## a free-standing (-111) film of 5 cation layers cut from monoclinic (P21/c) HfO2, with 4 × (O replaced by 2 F) on each face per 44 Å² cell
one-shot HSE06 on r2SCAN+rVV10 orbitals and geometries results
remark: not checked against measurements
IP − IP_bare (each from the bulk valence band edge and averaged over both faces): 2.39 eV

## free-standing Hf₀.₅Zr₀.₅O₂ slab (parent phase: tetragonal P42/nmc, orientation: (101), cation layers: 5), indices defined for lattice constants 3.6, 3.6, 5.2 Å, hafnium and zirconium occupying alternate planes, double-sided adsorption with 1 H₂O per side in a 45 Å² cell
r2SCAN+rVV10 results
remark: not checked against measurements; the bare film is only metastable; sensitive to the arrangement of H
IP − IP_bare (each from the bulk valence band edge and averaged over both faces): -0.41 eV

## a free-standing (-101) film of 8 cation layers cut from monoclinic (P21/c) ZrO2, with 3 NH3 taken up on each face per 35 Å² cell
one-shot HSE06 on r2SCAN+rVV10 orbitals and geometries results
remark: not checked against measurements; sensitive to the arrangement of H
IP − IP_bare (each from the bulk valence band edge and averaged over both faces): -2.33 eV